Simulation summary

r²SCAN predicts that Al$_5$Ru$_6$Np in #12 has a net spin moment of 0.12 μB/atom.
r²SCAN gives Ca2GeO4 in Pnma a net spin moment of 0.00 μB/atom.
r²SCAN+rVV10 gives Ca4Au3Sb in Im-3m a net spin moment of 0.00 μB/atom.
r²SCAN predicts that AgSbTeO$_6$ in #163 has a net spin moment of 0.00 μB/atom.
r²SCAN+rVV10 gives Mn2V3O8 in P63mc a net spin moment of 0.00 μB/atom.
HSE gives Nb$_2$Sr$_2$BaO$_8$ in #166 a net spin moment of 0.00 μB/atom.
r²SCAN predicts that Tb$_3$P$_2$Se in #164 (remark: 4f moments left out) has a net spin moment of 0.00 μB/atom.
r²SCAN predicts that Zn$_5$Cu$_2$Ru in #139 has a net spin moment of 0.00 μB/atom.